Compound; Space group; Theory; Remark; Result
Gd7InNb8O32; C2; HSE06; -; calculated energy gap including spin-orbit interaction 4.90 eV
YSb15Br48; Cm; HSE06+D3; -; "calculated energy gap including spin-orbit interaction 3.42 eV; density ρ 4.76 g cm⁻³; E_compound − E_competing phases 21 meV atom⁻¹"
ordered Ga2Sn0.125Ge0.875S; I-4; r2SCANh; -; "calculated energy gap including spin-orbit interaction 1.52 eV; density ρ 4.65 g cm⁻³; E_compound − E_competing phases 27 meV atom⁻¹"
Zn16ZrTi7O32; C2; r2SCANh; -; "calculated energy gap including spin-orbit interaction 3.84 eV; density ρ 5.43 g cm⁻³; E_compound − E_competing phases 22 meV atom⁻¹"
Na24Er7BiBr48; P-1; HSE06; 4f levels left out; calculated energy gap including spin-orbit interaction 3.60 eV
Mg16Cd7GeTe8Se16; Pm; HSEsol; -; "calculated energy gap including spin-orbit interaction 1.79 eV; density ρ 4.27 g cm⁻³; E_compound − E_competing phases 77 meV atom⁻¹"